DFT results

α-quartz SiO2 (No. 154), F-vacancy pair (F_O–Va_Si), charge 0, spin 1/2, about C1 symmetry, nucleus: Si with 4 O at 1.61 to 1.62 Å, 3.29 Å from the atom with the most spin
functional: HSE
remark: the isotropic part lacks core polarization
principal ²⁹Si hyperfine value (smallest in size): -0.22 MHz
principal ²⁹Si hyperfine value (middle in size): 1.49 MHz
principal ²⁹Si hyperfine value (largest in size): 1.63 MHz

Si-I, divacancy (V2) (Va_Si–Va_Si), charge +1, spin 1/2, about C2h symmetry, nucleus: Si with 4 Si at 2.35 to 2.37 Å, 3.8 Å from the atom with the most spin, mean of 2 alike
functional: HSE
remark: the ground state is unsure; not the lowest state that a search found; the isotropic part lacks core polarization
principal ²⁹Si hyperfine value (smallest in size): -17.2 MHz
principal ²⁹Si hyperfine value (middle in size): -17.8 MHz
principal ²⁹Si hyperfine value (largest in size): -25.2 MHz

4H-SiC, substitutional Fe on the Si site, 4H polytype, charge +2, spin 1, on the hexagonal site of Si, about C3v symmetry, nucleus: Si with 4 C at 1.87 to 1.92 Å, 3.11 Å from the atom with the most spin, mean of 9 alike
functional: HSE
remark: may be spin-contaminated; the isotropic part lacks core polarization
principal ²⁹Si hyperfine value (smallest in size): -12.3 MHz
principal ²⁹Si hyperfine value (middle in size): -12.9 MHz
principal ²⁹Si hyperfine value (largest in size): -16.2 MHz

β-Si3N4 (P63/m), interstitial Pt, charge +1, spin 1/2, about Ci symmetry, nucleus: Si with 4 N at 1.71 to 1.77 Å, 2.8 Å from the atom with the most spin, mean of 2 alike
functional: HSE
remark: the isotropic part lacks core polarization
principal ²⁹Si hyperfine value (smallest in size): 3.30 MHz
principal ²⁹Si hyperfine value (middle in size): 4.74 MHz
principal ²⁹Si hyperfine value (largest in size): 4.84 MHz